r2SCAN gives Ta$_{2}$V$_{4}$Ge$_{3}$C$_{3}$ (space group C2/c) a volume of 12.5 Å³ per atom.

r2SCAN gives ordered MgSe$_{0.2}$S$_{0.8}$ (space group I4/mmm) a volume of 18.2 Å³ per atom.